We ran r2SCAN+rVV10 shifted to the HSE06 gap on ReCs2Br2Cl4 [I4/mmm] and found that its n(0) is 1.88, its electronic contribution to the dielectric constant is 3.55, its real refractive index (589 nm) is 1.94, its Δn (long-wavelength limit) is 0.069, its optical birefringence at 589 nm is 0.091 and its Abbe number is 17. We ran r2SCAN+rVV10 shifted to the HSE06 gap on C15H17ClCuN2O2 [P-1] and found that its n(0) is 1.80, its electronic contribution to the dielectric constant is 3.22, its real refractive index (589 nm) is 1.85, its Δn (long-wavelength limit) is 0.396, its optical birefringence at 589 nm is 0.450 and its Abbe number is 20. We ran r2SCAN shifted to the HSE06 gap on NpCe2Ca3N6 [C2/m] and found that its n(0) is 2.80, its electronic contribution to the dielectric constant is 7.83, its real refractive index (589 nm) is 2.55, its Δn (long-wavelength limit) is 0.320, its optical birefringence at 589 nm is 0.216 and its energy at which direct absorption first reaches 1 per micrometre is 1.59 eV. When strontium hexafluorogermanate (SrGeF6) [R-3] is calculated with r2SCAN shifted to the HSE06 gap, the n(0) is 1.40, the electronic contribution to the dielectric constant is 1.97, the real refractive index (589 nm) is 1.41, the Δn (long-wavelength limit) is 0.002, the optical birefringence at 589 nm is 0.002 and the Abbe number is 110. We ran r2SCAN+U shifted to the HSE06 gap on RuMnZnO6 [P42nm] and found that its n(0) is 3.60, its electronic contribution to the dielectric constant is 12.9, its real refractive index (589 nm) is 3.90, its Δn (long-wavelength limit) is 0.086, its optical birefringence at 589 nm is 0.463 and its energy at which direct absorption first reaches 1 per micrometre is 1.23 eV. When Sc6TeO12 [R-3] is calculated with r2SCAN shifted to the HSE06 gap, the n(0) is 2.01, the electronic contribution to the dielectric constant is 4.02, the real refractive index (589 nm) is 2.04, the Δn (long-wavelength limit) is 0.034, the optical birefringence at 589 nm is 0.037 and the Abbe number is 40. We ran r2SCAN+U shifted to the HSE06 gap on V4MnCuO12 [C2] and found that its n(0) is 2.22, its electronic contribution to the dielectric constant is 4.91, its real refractive index (589 nm) is 1.71, its Δn (long-wavelength limit) is 0.274, its optical birefringence at 589 nm is 1.519 and its energy at which direct absorption first reaches 1 per micrometre is 1.90 eV. We ran r2SCAN shifted to the HSE06 gap on zirconyl sulfate (ZrO(SO4)) [Pnma] and found that its n(0) is 1.66, its electronic contribution to the dielectric constant is 2.76, its real refractive index (589 nm) is 1.68, its Δn (long-wavelength limit) is 0.075, its optical birefringence at 589 nm is 0.083 and its Abbe number is 40. When MgRb3Cs3Cl8 [R-3m] is calculated with r2SCAN+rVV10 shifted to the HSE06 gap, the n(0) is 1.54, the electronic contribution to the dielectric constant is 2.38, the real refractive index (589 nm) is 1.56, the Δn (long-wavelength limit) is 0.006, the optical birefringence at 589 nm is 0.007 and the Abbe number is 50. We ran r2SCAN+U shifted to the HSE06 gap on TiMn3CaSr3O12 [Pma2] and found that its n(0) is 2.50, its electronic contribution to the dielectric constant is 6.23, its real refractive index (589 nm) is 2.81, its Δn (long-wavelength limit) is 0.037, its optical birefringence at 589 nm is 0.106 and its energy at which direct absorption first reaches 1 per micrometre is 2.32 eV. We ran r2SCAN shifted to the HSE06 gap with spin–orbit coupling on OsPbBaO6 [P312] and found that its n(0) is 3.60, its electronic contribution to the dielectric constant is 13.0, its Δn (long-wavelength limit) is 1.807, its optical birefringence at 589 nm is 1.443, its energy at which direct absorption first reaches 1 per micrometre is 1.13 eV and its calculated energy difference ΔE (absorption onset minus band gap) is 0.13 eV. When TlTaAs2O8 [P-3m1] is calculated with r2SCAN shifted to the HSE06 gap, the n(0) is 1.82, the electronic contribution to the dielectric constant is 3.31, the real refractive index (589 nm) is 1.86, the Δn (long-wavelength limit) is 0.038, the optical birefringence at 589 nm is 0.037 and the Abbe number is 31. We ran r2SCAN shifted to the HSE06 gap on CmTiO3Cl [C2/m] and found that its n(0) is 2.05, its electronic contribution to the dielectric constant is 4.22, its real refractive index (589 nm) is 2.10, its Δn (long-wavelength limit) is 0.040, its optical birefringence at 589 nm is 0.043 and its Abbe number is 32. When K4TlBr5 [Immm] is calculated with r2SCAN+rVV10 shifted to the HSE06 gap, the n(0) is 1.74, the electronic contribution to the dielectric constant is 3.03, the real refractive index (589 nm) is 1.78, the Δn (long-wavelength limit) is 0.027, the optical birefringence at 589 nm is 0.038 and the Abbe number is 24. We ran r2SCAN+rVV10 shifted to the HSE06 gap on HgAg2GeTe3Se [Cm] and found that its n(0) is 3.51, its electronic contribution to the dielectric constant is 12.3, its real refractive index (589 nm) is 3.29, its Δn (long-wavelength limit) is 0.452, its optical birefringence at 589 nm is 0.488 and its energy at which direct absorption first reaches 1 per micrometre is 0.57 eV. When CoK3O3 [P63/m] is calculated with r2SCAN+U shifted to the HSE06 gap, the n(0) is 1.69, the electronic contribution to the dielectric constant is 2.85, the real refractive index (589 nm) is 1.74, the Δn (long-wavelength limit) is 0.179, the optical birefringence at 589 nm is 0.217 and the Abbe number is 19. When AgCeTeSe [R-3m] is calculated with r2SCAN+rVV10 shifted to the HSE06 gap, the n(0) is 2.66, the electronic contribution to the dielectric constant is 7.09, the real refractive index (589 nm) is 2.87, the Δn (long-wavelength limit) is 0.026, the optical birefringence at 589 nm is 0.031 and the energy at which direct absorption first reaches 1 per micrometre is 2.43 eV. We ran r2SCAN shifted to the HSE06 gap with spin–orbit coupling on GaBiS3 [Ama2] and found that its n(0) is 2.80, its electronic contribution to the dielectric constant is 7.82, its real refractive index (589 nm) is 3.24, its Δn (long-wavelength limit) is 0.072, its optical birefringence at 589 nm is 0.132 and its energy at which direct absorption first reaches 1 per micrometre is 2.24 eV. When C9H14N3O10S3Sm [P-1] is calculated with r2SCAN+rVV10 shifted to the HSE06 gap, the n(0) is 1.77, the electronic contribution to the dielectric constant is 3.14, the real refractive index (589 nm) is 1.81, the Δn (long-wavelength limit) is 0.232, the optical birefringence at 589 nm is 0.265 and the Abbe number is 26. We ran r2SCAN+U shifted to the HSE06 gap on MnZnCa2O5 [Cmc21] and found that its n(0) is 2.14, its electronic contribution to the dielectric constant is 4.58, its real refractive index (589 nm) is 2.25, its Δn (long-wavelength limit) is 0.175, its optical birefringence at 589 nm is 0.226 and its energy at which direct absorption first reaches 1 per micrometre is 3.10 eV. Measurements on SrSO4 (celestite, Pnma) find a size of the birefringence of 0.009 (single crystal, at 589 nm). Measurements on SrSO4 (orthorhombic) find a refractive index of 1.622 (single value listed). We ran r2SCAN shifted to the HSE06 gap on strontium sulfate (SrSO4) [Cmcm] and found that its n(0) is 1.59, its electronic contribution to the dielectric constant is 2.52, its real refractive index (589 nm) is 1.60, its Δn (long-wavelength limit) is 0.031, its optical birefringence at 589 nm is 0.032 and its Abbe number is 83. We ran r2SCAN+U shifted to the HSE06 gap on HoMnO3 [Pnma] and found that its n(0) is 2.23, its electronic contribution to the dielectric constant is 4.96, its real refractive index (589 nm) is 2.38, its Δn (long-wavelength limit) is 0.135, its optical birefringence at 589 nm is 0.221 and its energy at which direct absorption first reaches 1 per micrometre is 2.70 eV. When CaMg0.5AlSi1.5O6 (alloy, clinopyroxene, C2/c) is measured, the refractive index is 1.682 (at 589 nm, least principal value). We ran r2SCAN shifted to the HSE06 gap on Al2MgCa2Si3O12 [P1] and found that its n(0) is 1.68, its electronic contribution to the dielectric constant is 2.81, its real refractive index (589 nm) is 1.69, its Δn (long-wavelength limit) is 0.028, its optical birefringence at 589 nm is 0.029 and its Abbe number is 74. When C4H6N10 [P21/c] is calculated with r2SCAN+rVV10 shifted to the HSE06 gap, the n(0) is 2.09, the electronic contribution to the dielectric constant is 4.38, the real refractive index (589 nm) is 2.63, the Δn (long-wavelength limit) is 0.801, the optical birefringence at 589 nm is 1.467 and the energy at which direct absorption first reaches 1 per micrometre is 2.31 eV. We ran r2SCAN+rVV10 shifted to the HSE06 gap on RbSb2Cl7 [P-1] and found that its n(0) is 1.96, its electronic contribution to the dielectric constant is 3.84, its real refractive index (589 nm) is 2.03, its Δn (long-wavelength limit) is 0.066, its optical birefringence at 589 nm is 0.079 and its Abbe number is 19. We ran r2SCAN shifted to the HSE06 gap on MgAlF5 [P212121] and found that its n(0) is 1.38, its electronic contribution to the dielectric constant is 1.91, its real refractive index (589 nm) is 1.39, its Δn (long-wavelength limit) is 0.004, its optical birefringence at 589 nm is 0.004 and its Abbe number is 140. We ran r2SCAN+U shifted to the HSE06 gap on NiWO9P2 [Pnma] and found that its n(0) is 1.85, its electronic contribution to the dielectric constant is 3.41, its real refractive index (589 nm) is 1.90, its Δn (long-wavelength limit) is 0.120, its optical birefringence at 589 nm is 0.157 and its Abbe number is 18. When Ti6Cr2O15 [P-1] is calculated with r2SCAN+U shifted to the HSE06 gap, the n(0) is 2.37, the electronic contribution to the dielectric constant is 5.63, the real refractive index (589 nm) is 2.49, the Δn (long-wavelength limit) is 0.150, the optical birefringence at 589 nm is 0.163 and the Abbe number is 15. We ran r2SCAN+rVV10 shifted to the HSE06 gap on CuH2P2O7 [C2/c] and found that its n(0) is 1.62, its electronic contribution to the dielectric constant is 2.64, its real refractive index (589 nm) is 1.64, its Δn (long-wavelength limit) is 0.029, its optical birefringence at 589 nm is 0.030 and its Abbe number is 56. We ran r2SCAN+rVV10 shifted to the HSE06 gap on SmTl2P2S7 [C2/c] and found that its n(0) is 2.42, its electronic contribution to the dielectric constant is 5.85, its real refractive index (589 nm) is 2.54, its Δn (long-wavelength limit) is 0.121, its optical birefringence at 589 nm is 0.137 and its Abbe number is 15. We ran r2SCAN shifted to the HSE06 gap on Hf4SrN6 [Cmcm] and found that its n(0) is 2.80, its electronic contribution to the dielectric constant is 7.86, its real refractive index (589 nm) is 3.04, its Δn (long-wavelength limit) is 0.200, its optical birefringence at 589 nm is 0.330 and its energy at which direct absorption first reaches 1 per micrometre is 1.52 eV. We ran r2SCAN+rVV10 shifted to the HSE06 gap on K2TiSeS2 [Cmcm] and found that its n(0) is 2.33, its electronic contribution to the dielectric constant is 5.44, its real refractive index (589 nm) is 2.88, its Δn (long-wavelength limit) is 0.324, its optical birefringence at 589 nm is 1.215 and its energy at which direct absorption first reaches 1 per micrometre is 1.90 eV.